First-principles data

Calculations on the Ru (10-11) grain boundary with substitutional S at the tight site in a 2-fold supercell with PET-MAD (a learned potential) yield a segregation energy per point defect of -0.556 eV, a grain boundary formation energy of 0.0608 J/m2 and an excess volume ΔV/A of 0.490 Å. With PET-MAD (a learned potential, grain ang: 16, relaxed ang: 12), we obtain for the Cu Σ3(110) twist GB with substitutional S at the open site a segregation energy per point defect of -0.396 eV and an excess volume ΔV/A of 0.830 Å.